Simulation summary

HSE06 with independent particles predicts that Ga2GeTe (P-4m2) (wavelength: 248) has an optical absorption coefficient at 248 nm (HSE06 bands) of 148.88 per μm and an ion-clamped IPA dielectric constant computed on HSE06 bands of 11.46.